BiOF [Pnma] was studied in r²SCAN, where its E_form equals -1.9 eV/atom.
Within r²SCAN, cubic HfNb₁₅ [Pm-3m] is found to have an unscreened Drude plasma energy of 7.48 eV, a lowest bulk plasmon energy of 10.44 eV, a negative of the ratio of the real to the imaginary part of the permittivity at 633 nm of 0.24, an αs (opaque sample) of 30 %, a visible transmittance T_vis at a film thickness of 10 nm of 25 % and a ⟨ε2^inter⟩ (800–2500 nm) of 17.
tetragonal Cu₃Au₁₂Zn [P4/mmm] was studied in r²SCAN, where its CIELAB lightness L* equals 82, its a* equals 12, its color parameter b* equals 17 and its CIELAB chroma C* equals 21.
Within r2SCAN+U, orthorhombic KNa₂CrO₄ [I222] is found to have a K 3p orbital occupancy per atom of 6.0, an occupied K 3p band center relative to the valence band maximum of -13.89 eV, a Cr 3d orbital occupancy per atom of 3.9, an occupied Cr 3d band center relative to the valence band maximum of -4.98 eV, an O 2p orbital occupancy per atom of 5.0 and an occupied O 2p band center relative to the valence band maximum of -3.85 eV.